Simulation summary

When the (001) surface of Fe2Al (I41/amd) (5.6 Å film) is calculated with DFT (PBEsol), the net magnetic moment μ is 1.41 Bohr magnetons per atom.
When a (100)-oriented surface of Fe5Pt5Pd2 (C2/m) (18.1 Å film) is calculated with DFT (PBEsol), the net magnetic moment μ is 1.43 Bohr magnetons per atom.
We ran DFT (r2SCAN) on a (11-20)-oriented surface of Ni3AgAl4 (R3m) (4.1 Å film) (remark: doubtful: the cells may differ in a second way, such as a distortion that only some of them made, so their differences needn't come from the stated change) and found that its net magnetic moment μ is 0.29 Bohr magnetons per atom.
We ran DFT (PBEsol) on FePt4Pd (P4/mmm) and found that its net magnetic moment μ is 0.59 Bohr magnetons per atom.
When a (101)-oriented surface of TiAu2 (I4/mmm) (9.5 Å film) is calculated with vdW-DF2, the net magnetic moment μ is 0.23 Bohr magnetons per atom.
When VCrFe (P4/nmm) is calculated with DFT (r2SCAN) (remark: doubtful), the net magnetic moment μ is 0.50 Bohr magnetons per atom.
When Cs2RhF4Cl2 (I4/mmm) is calculated with r2SCAN+D3(BJ)-ATM, the net magnetic moment μ is 0.11 Bohr magnetons per atom.
When a (110)-oriented surface of Fe7Co (Fmmm) (5.9 Å film) is calculated with DFT (PBEsol) (remark: doubtful), the net magnetic moment μ is 1.11 Bohr magnetons per atom.
We ran HISS on Fe2Co3Pt2 (C2/m) and found that its net magnetic moment μ is 1.96 Bohr magnetons per atom.
When a (11-20)-oriented slab of Rh2CoAl (about 8 Å thick, with Ni for the outermost Al) is calculated with HSE12, the net magnetic moment μ is 1.05 Bohr magnetons per atom.
We ran HISS on a (10-10)-oriented slab of Zr6VGa2 (about 13 Å thick (on the ordered crystal's own axes), with Al for the outermost Ga) (remark: doubtful) and found that its net magnetic moment μ is 0.19 Bohr magnetons per atom.
When MnFe2Ni3 (Amm2) is calculated with DFT (r2SCAN), the net magnetic moment μ is 1.83 Bohr magnetons per atom.